When a neutral Pt vacancy in TiCo2Pt (space group P4/mmm) (32-atom cell, from the pure elements) is calculated with PET-OMat-S (machine-learned potential), the formation enthalpy is 3.3 eV. We ran DFT (r2SCAN) on a (11-20)-oriented NbW2AlN4 surface (space group No. 156) (film thickness 7.5 Å) and found that its surface energy per unit area is 1.4 J/m2. When AuBiO2 (space group No. 11) is calculated with DFT (PBEsol), the volume is 17 Å^3/atom. When V_Zr^{0} (15-fold site) in Zr3AlO (space group No. 63) (30-atom cell, μi = μi(pure element)) is calculated with hybrid DFT (HSE06) (remark: doubtful: it includes the strain energy of another functional's geometry), the formation enthalpy is 2.8 eV. We ran DFT (r2SCAN) on H_i^{0} in Ta2NbMoB4 (space group No. 38) (supercell of 24 atoms) and found that its maximum displacement of a host atom from its unrelaxed position is 0.042 Å. When a slab model of the (11-20) surface of Pt2Ag (parent-cubic {110} orientation, thickness of about 12 Å, with replacement of the outermost silver by copper) is calculated with DFT (PBEsol), the electronic density of states near the Fermi level (within about 0.2 eV) is 1.184 states/eV per atom. We ran DFT (r2SCAN) on a (10-10)-oriented CaCu2Si surface (space group No. 194) (film thickness 7.0 Å) (remark: doubtful) and found that its electronic density of states near the Fermi level (within about 0.2 eV) is 0.229 states/eV per atom. When Vac_Ta^{0} (site 2 of 2) in Ta2WVS8 (space group No. 25) (supercell of 24 atoms) is calculated with HSE06+D3(BJ), the electronic density of states near the Fermi level (within about 0.4 eV) is 0.225 states/eV per atom, the spin polarization P close to the Fermi level is -2.39 %, the total magnetic moment per cell is 0.997 Bohr magnetons and the largest atomic spin magnetic moment is 0.225 Bohr magnetons.